r2SCAN+rVV10 run on otherwise H-covered InN(0001)-2×2 with N adatoms, reaction C2H5* + H* → C2H6(g) (recombinative desorption) at an adatom and the nearest rest atom (N-C2H5 and In-H), 1.30 nm² cell finished: TS distance between the C and H atoms that become bonded = 1.85 Å, d(N–C) at the TS (bond cleaved) = 2.43 Å, d(In–H) at the TS (bond cleaved) = 1.90 Å, lower-bound estimate of the transition structure's imaginary frequency = 874 cm⁻¹
transition-state theory on RPBE//r2SCAN+rVV10 run on diamond(001)-2x1, H-covered except at the site, reaction C2H2(g) → C2H2* (addition to dangling bonds; one C atom bonds to the bare site) at a bare C atom, neighbouring C capped by H, 1.01 nm² simulation cell (remark: r2SCAN+rVV10 missed its lab check on barriers) finished: base-10 logarithm of the per-site rate (s⁻¹, per free site) of barrier crossing from the gas at 1 Torr and 700 °C = 0.8, base-10 logarithm of the per-site rate (s⁻¹, per free site) of barrier crossing from the gas at 1 Torr and 900 °C = 1.4, base-10 logarithm of the per-site rate (s⁻¹, per free site) of barrier crossing from the gas at 1 Torr and 1100 °C = 1.7
PBE0-D3(BJ) on r2SCAN+rVV10 geometries run on amorphous ZrSiO4, reaction Zr-O + NH3 → Zr-NH2 + H-O of one molecule with one Zr-O bond, at one 2.19 Å bond picked as typical, with the attacked Zr bonded to 7 O, and the leaving O to 1 Si and 2 Zr at angles of 102° and 105° to the bond (remark: a learned potential made the glass; leaves out any barrier to the bond's final parting) finished: calculated supercell bandgap at the Γ point in the transition state = 5.88 eV
rev-vdW-DF2 run on the reaction NbBr5* → NbBr4* + Br* on Si-terminated NbSi2(10-12) precovered with 13.7 Si per nm², 1.53 nm² cell (remark: this method missed its lab check on clean surfaces' barriers; the layer has a lower arrangement that the search missed; the barrier may be too high, as the path starts above the reactants' lowest state; the surface itself rearranges; the clean surface was searched harder than the layer) finished: change in apparent activation energy relative to the clean surface, both measured from the gas phase = 1.43 eV